Simulation summary

gaseous CH2ClBr, name: bromochloromethane / ωB97X-D3(BJ) / bond angle ∠(H–C–H): 112 degrees